{"compound": "Nb4CoGa", "space_group": "P4/mcc, No. 124", "method": "DFT (r2SCAN)", "states at the Fermi level per eV per atom of its element (Nb 4d)": 0.90, "states at the Fermi level per eV per atom of its element (Co 3d)": 0.82, "states at the Fermi level per eV per atom of its element (Ga 4s)": 0.021, "states at the Fermi level per eV per atom of its element (Ga 4p)": 0.20}
{"compound": "Y5Sc3S8", "space_group": "R-3m, No. 166", "method": "DFT (r2SCAN)", "states at the Fermi level per eV per atom of its element (Y 4d)": 0.71, "states at the Fermi level per eV per atom of its element (Sc 3d)": 1.09, "states at the Fermi level per eV per atom of its element (S 3p)": 0.076}
{"compound": "CoZnSn", "space_group": "P21/m, No. 11", "method": "DFT (r2SCAN)", "nearest neighbours (Co–Zn) [Å]": 2.54, "nearest neighbours (Co–Sn) [Å]": 2.58}
{"compound": "CaNi4Zn", "space_group": "P-6m2, No. 187", "method": "DFT (r2SCAN)", "width of hyperbolic range [eV]": 0.00, "mean interband ε2 from 800 to 2500 nm": 46}
{"compound": "Sr2Pt4AuAs3", "space_group": "P-4m2", "method": "DFT (r2SCAN)", "states at the Fermi level per eV per atom of its element (Sr 4d)": 0.27, "states at the Fermi level per eV per atom of its element (Pt 5d)": 0.37, "states at the Fermi level per eV per atom of its element (Au 5d)": 0.11, "states at the Fermi level per eV per atom of its element (As 4s)": 0.053, "states at the Fermi level per eV per atom of its element (As 4p)": 0.40}
{"compound": "CsAg2Hg2F7", "space_group": "I4/mmm", "method": "hybrid DFT (HSE06)", "computed least direct gap [eV]": 2.38, "computed band gap with spin-orbit coupling [eV]": 1.35, "computed least direct gap with spin-orbit coupling [eV]": 2.30}
{"compound": "K2B2Se3O10", "space_group": "Pnma, No. 62", "method": "r2SCAN shifted to the HSE06 gap", "refractive index at long wavelengths": 1.67, "electronic permittivity": 2.80, "refractive index at 589 nm": 1.70, "birefringence at long wavelengths": 0.054, "birefringence at 589 nm": 0.060, "Abbe number": 42}
{"compound": "Y4P2Se", "space_group": "R-3m, No. 166", "method": "r2SCAN+rVV10", "mean Bader charge (Y) [e]": 1.41, "mean Bader charge (P) [e]": -2.08, "mean Bader charge (Se) [e]": -1.49}
{"compound": "CuZrI6", "space_group": "C2", "method": "r2SCAN+U+rVV10", "mean spins with what they induce (Cu) [μB]": 1}
{"compound": "KNb3O8", "space_group": "Cmcm", "method": "DFT (r2SCAN)", "hole mass (along a) [m_e]": 3.2, "hole mass (along c) [m_e]": 7.6}
{"compound": "RbBa2Os3O12", "space_group": "R-3m, No. 166", "method": "DFT (r2SCAN)", "magnetisation [T]": 0.045, "spin polarisation at Fermi level [%]": -96}
{"compound": "SrI2-type calcium chloride", "method": "DFT (r2SCAN)", "energy above hull [meV/atom]": 6, "cohesive energy [eV/atom]": 4.29, "density [g/cm³]": 2.45, "expt.": "CaCl2 (Pnnm): cohesive energy 290 kcal/mol (total bonding energy per mole of formula units); CaCl2 (hydrophilite, Pnnm): density 2.15 g/cm³"}
{"compound": "K2CuTe2", "space_group": "C2/m", "method": "r2SCAN+rVV10", "reflectance (450 nm) [%]": 13, "reflectance (550 nm) [%]": 6, "reflectance (633 nm) [%]": 25, "reflectance (650 nm) [%]": 29}
{"compound": "Ti3O5(SO3)", "space_group": "P1, No. 1", "method": "r2SCAN+U", "field gradient Vzz (S) [×10²¹ V/m²]": -21.8, "field gradient's asymmetry (S)": 0.13, "quadrupole coupling size (S) [MHz]": 36.5, "highest NQR line (S) [MHz]": 18.3}
{"compound": "SrPdZn2", "space_group": "R-3m, No. 166", "method": "DFT (r2SCAN)", "electrons per atom (filled shells, Pd 4d)": 9.6, "band centre from the Fermi level (filled shells, Pd 4d) [eV]": -3.14, "electrons per atom (filled shells, Zn 3d)": 10, "band centre from the Fermi level (filled shells, Zn 3d) [eV]": -7.50}
{"compound": "Sr(NH3)2Br2", "space_group": "C2/m, No. 12", "method": "r2SCAN + spin-orbit coupling", "r2SCAN gap with the coupling [eV]": 4.92}